Computed values

crystal  method  work function [eV]
Cr3S4-type Co₃Se₄(301̄) surface  DFT (r2SCAN)  4.84